First-principles data

At the DFT (r2SCAN) level, the (110) face of inverse Heusler Mn2CoSi (7.9 Å thick film) (remark: doubtful) shows a work function of 4.6 eV.
According to DFT (PBEsol), the (10-11) face of AuAg in R-3m, No. 166 (7.5 Å thick film) has a work function of 4.8 eV.
At the DFT (LDA) level, the (11-20) surface of GaVC2 in R3m (4.9 Å film) shows a work function of 4.4 eV.
According to DFT (PBE), the (010) face of TaNbP2 in Imm2, No. 44 (8.4 Å thick film) has a work function of 4.7 eV.